1. Sr2HfSi2O8 (P4bm): HSEsol calculated Eg 5.18 eV